Simulation summary

At the r2SCAN level, TmAuSi [P$\bar{6}$m2, No. 187] shows a cell volume per atom of 19.3 Å³ per atom.

At the DFT code (PBE) level, the B-type CoSi$_2$ contact to 2.5 × 10²⁰ cm⁻³ doped Si with 1/3 monolayer of B in atomic plane 1 shows a separation work of 2.65 J/m², a depth at which the Fermi level lies in the slab's own bands of 0.0018 eV and a log10 of the p-type specific contact resistivity of -9.10 Ω cm².

At the PBEsol level, Hf$_2$MoB$_6$ [P6/mmm, No. 191] shows a net spin moment of 0.00 μB per atom.

According to VASP (HSE06 single points, Freysoldt), three-coordinate F in the HfO$_2$ layer of a HfO$_2$ (3 nm)/SiO$_2$ (1.6 nm) gate stack with an interface dipole of +0.4 V has an E$_{bind}$ of 0.000 eV, a log10 of the gate threshold voltage drift in mV of -0.437, a log₁₀ J$_G$ (A cm⁻²) of -5.66 and a log₁₀ of the random telegraph noise (RTN) in µV of 2.22.

At the r2SCAN level, NpHg2Cd2 [C2/m] shows a largest site-resolved magnetic moment of 3.94 μ_B, a net magnetization of 0.00 T, a modulus of the electron spin polarization P(E$_F$) of 0.0 % and a magnetic energy difference ΔE = E$_{other}$ − E$_{FM}$ (lowest-energy other order) of -7 meV per magnetic atom.

At the DD-RSH-CAM with spin-orbit coupling level, Ca$_3$Mg$_2$Sb$_2$Te$_2$ [R$\bar{3}$m, No. 166] shows a calculated band gap E$_g$ of 1.79 eV.

At the PBE level, the (111) surface of YMo2 [Fd-3m] shows a surface energy of 1.85 J/m².

According to r2SCAN+rVV10, lithium thioantimonate [P$\bar{4}$3m, No. 215] has a density ρ of 2.04 g/cm³, an energy relative to competing phases of 121 meV per atom and a cohesive energy of 3.36 eV per atom.

According to r2SCAN+rVV10, the (100) facet of CuHgIO$_6$ [C2/m, No. 12] has an ionization potential (IP) of 7.83 eV.

At the DFT code (r2SCAN) level, GaAs:Zn (N_Zn = 10^18.5 cm⁻³, T$_{growth}$ = 900 °C, anion share = 1) shows a base-10 logarithm of the hole concentration per cm³ of 18.49 and a supersaturation of the dopant of -0.892 eV.

According to our DFT code (PBEsol), SiO2: α-quartz with 1 C, 1 Na and 1 O added, in charge state +1, structure df5c56 has an E$_{rel}$ (start = 0) of -0.17 eV.

According to r2SCAN+rVV10, Pb$_3$Br$_2$F$_4$ [P$\bar{3}$m1, No. 164] has a cell volume per atom of 22.8 Å³ per atom.

At the r2SCAN+rVV10 level, the (311) facet of polonium dioxide [Fm$\bar{3}$m, No. 225] shows a surface energy of 0.85 J/m².

At the VASP (PBE+U) level, the strained NiO/NiO/NiO/Pd(100) system (ε = −2%) shows a work function W of 4.13 eV, an ordering energy E$_{ord}$ of 82.9 meV and a separation work of 0.783 J/m².

According to r2SCAN, Pt$_7$AuO$_{16}$ [P$\bar{1}$, No. 2] has an enthalpy of formation of -0.52 eV per atom.

At the DFT code (LDA) level, GaAs on Ga$_3$InAs$_4$ (ε = −1%) with cation-first stacking (remark: positive if it keeps its carrier in the second material) shows a ΔE$_c$ of 0.152 eV.